Computed values

compound	space group	functional	direct absorption onset at α = 1 μm⁻¹ [eV]	theoretical absorption onset relative to the band gap [eV]	direct absorption onset at α = 10 μm⁻¹ [eV]	direct absorption coefficient at 589 nm [per μm]	ideal solar conversion efficiency of a 0.5 micron thick PV cell without phonon-assisted absorption [%]
perovskite CrMn2SbO6	-	r²SCAN+U shifted to the HSE06 gap	3.74	0.20	4.90	0.00	0.4
BaSrCa2S4	Imma	r²SCAN+rVV10 shifted to the HSE06 gap	3.69	0.57	3.90	0.00	1.0
Rb3KTe2O6	P-3m1	r²SCAN shifted to the HSE06 gap	4.89	0.17	4.95	0.00	0.0
PbCaBa2F8	I4/mmm	r²SCAN shifted to the HSE06 gap with spin–orbit coupling	6.32	0.52	6.32	0.00	0.0